Calculated properties

At the r2SCAN on r2SCAN+rVV10 geometries level, a Zr atom (bonded to 4 N, and to 2 O of the surface) of intact adsorbed Zr(NMe2)4 on bare monoclinic ZrO2(-111) (coverage 0.75 per nm²) (remark: at best metastable, as a reacted form is lower) shows a Q_Bader of Zr (ground state) of 2.48 e, a Q_Bader of Zr (final state, incl. core-hole charge) of 2.43 e and an extra electrons in the adsorbate's Bader volumes with the core hole relative to the ground state (overestimate of charge transfer) of 0.30.